[DFT (r2SCAN)] As3Rh4Sr in P4/mmm: ε2 at 3 eV excluding the intraband (Drude) term = 9.6, ε2 at 5 eV excluding the intraband (Drude) term = 8.8